Computed values

NiSeO$_{3}$ (Pnma), neutral oxygen vacancy (V$_\text{O}$) (3-fold site), 40-atom simulation cell | optPBE-vdW (remark: not the ground state; doubtful: the moment doesn't fit the electron count, so bands are partly filled on this k-mesh) | net spin magnetic moment per cell 15.76 Bohr magnetons | highest spin moment of any atom 1.589 Bohr magnetons
lithium niobate-type MgTiO$_{3}$, tantalum atom occupying a titanium lattice site (Ta$_\text{Ti}$), substitution level 1/8 | HLE17 | net spin magnetic moment per cell 1 Bohr magnetons | highest spin moment of any atom 0.239 Bohr magnetons
Ca$_{2}$PbI$_{6}$ (P$\bar{3}$1m), neutral hydrogen interstitial defect (H$_\text{i}$), 27-atom simulation cell | LDA | net spin magnetic moment per cell 1 Bohr magnetons | highest spin moment of any atom 0.203 Bohr magnetons
beta-MgMoO4 (C2/m), Ta substituting for Mo (site 2 of 2), 1 in 4 | PBEsol | net spin magnetic moment per cell 1 Bohr magnetons | highest spin moment of any atom 0.297 Bohr magnetons
Ca3V2O8 (C2/m), Te substituting for V, 1 in 8 | r2SCAN+rVV10 | net spin magnetic moment per cell 1 Bohr magnetons | highest spin moment of any atom 0.309 Bohr magnetons
Ti$_{3}$FePd$_{12}$ (P$\bar{6}$m2), neutral palladium vacancy (V$_\text{Pd}$) (next to 2 Fe, 8 Pd and 2 Ti), 48-atom simulation cell | r2SCAN | net spin magnetic moment per cell 14.32 Bohr magnetons | highest spin moment of any atom 3.602 Bohr magnetons
MgMnPd14 (P4/mmm), neutral Pd vacancy (site 5 of 5), 32-atom cell | r2SCAN (remark: doubtful) | net spin magnetic moment per cell 13.9 Bohr magnetons
TlCoF$_{6}$ (R$\bar{3}$), germanium atom occupying a thallium lattice site (Ge$_\text{Tl}$), substitution level 1/4 | HISS | net spin magnetic moment per cell 15 Bohr magnetons | highest spin moment of any atom 3.343 Bohr magnetons
Al5P4Sb (Cm), neutral Al vacancy (site 3 of 5), 50-atom cell | PBEsol | net spin magnetic moment per cell 1 Bohr magnetons | highest spin moment of any atom 0.130 Bohr magnetons
MgAl$_{2}$O$_{4}$ (Cmcm), tantalum atom occupying a magnesium lattice site (Ta$_\text{Mg}$), substitution level 1/10 | MS0 | net spin magnetic moment per cell 1 Bohr magnetons | highest spin moment of any atom 0.718 Bohr magnetons
B-Gd$_{2}$O$_{3}$, barium atom occupying a gadolinium lattice site (Ba$_\text{Gd}$) (site 2 of 3), substitution level 1/12 | PBEsol | net spin magnetic moment per cell 76 Bohr magnetons | highest spin moment of any atom 6.845 Bohr magnetons
LiInPb$_{2}$O$_{6}$ (R3), neutral lead vacancy (V$_\text{Pb}$) (site 2 of 2), 30-atom simulation cell | AM05 | net spin magnetic moment per cell 4 Bohr magnetons | highest spin moment of any atom 0.780 Bohr magnetons
AlVO$_{4}$ (P2/c), magnesium atom occupying an aluminum lattice site (Mg$_\text{Al}$), substitution level 1/4 | PBEsol | net spin magnetic moment per cell 0.998 Bohr magnetons | highest spin moment of any atom 0.301 Bohr magnetons
3C-GaP, vanadium atom occupying a gallium lattice site, substitution level 1/27 | PBEsol | net spin magnetic moment per cell 2 Bohr magnetons | highest spin moment of any atom 1.583 Bohr magnetons
CaZnAsH (R$\bar{3}$m), neutral calcium self-interstitial (Ca$_\text{i}$), 56-atom simulation cell | PBEsol+D3(BJ) (remark: doubtful) | net spin magnetic moment per cell 0.499 Bohr magnetons | highest spin moment of any atom 0.027 Bohr magnetons
rhombohedral perovskite LaGaO$_{3}$, tungsten atom occupying a lanthanum lattice site (W$_\text{La}$), substitution level 1/6 | r2SCAN+D3(BJ)-ATM | net spin magnetic moment per cell 3 Bohr magnetons | highest spin moment of any atom 1.720 Bohr magnetons